DFT results

| Crystal | Symmetry | System | Theory | Remark | Result |
|---|---|---|---|---|---|
| trigonal Ni$_{2}$Al$_{3}$ | P$\bar{3}$m1 | one I atom captured by the Al monovacancy, the lowest of the inequivalent Al sites, I next to 5 Ni and 6 Al | r²SCAN | not checked against measurements; the lowest interstitial has a host atom off its site, which may take a high barrier to reach; in the undisturbed crystal it would dissolve less, bind to vacancies much more strongly and perhaps move faster; includes the vacancy's move to another kind of site | interstitial I–vacancy binding energy without zero-point correction (positive = attractive) 4.21 eV; E$_{bind}$(I_i–vacancy) incl. ZPE (attraction positive) 4.21 eV |
| Al | Fm-3m | I trapped at a vacancy, I next to 12 Al | RPBE on rescaled r²SCAN geometries | not checked against measurements; the small cell strains the interstitial, raising its energy | interstitial I–vacancy binding energy without zero-point correction (positive = attractive) 3.31 eV; zero-point-corrected vacancy binding energy E$_{bind}$ of interstitial I (ZPE from r2SCAN, positive when binding is favorable) 3.31 eV |
| cubic OsAl | Pm$\bar{3}$m | one I atom captured by the Al monovacancy, I next to 8 Os and 6 Al | r²SCAN | not checked against measurements; the lowest interstitial has a host atom off its site, which may take a high barrier to reach; the small cell strains the interstitial, raising its energy; the lone vacancy reconstructs, with one Os atom moved from its own site to a site of Al | interstitial I–vacancy binding energy without zero-point correction (positive = attractive) 8.77 eV; E$_{bind}$(I_i–vacancy) incl. ZPE (attraction positive) 8.77 eV |
| Ti2N | P42/mnm | I trapped at a vacancy of Ti, I next to 8 Ti and 2 N, host N displaced off the lattice sites | PBEsol on rescaled r²SCAN geometries | not checked against measurements; the lowest interstitial has a host atom off its site, which may take a high barrier to reach; in the undisturbed crystal it would dissolve less, bind to vacancies more strongly and perhaps move faster; the small cell strains the interstitial, raising its energy | interstitial I–vacancy binding energy without zero-point correction (positive = attractive) 5.57 eV; zero-point-corrected vacancy binding energy E$_{bind}$ of interstitial I (ZPE from r2SCAN, positive when binding is favorable) 5.58 eV |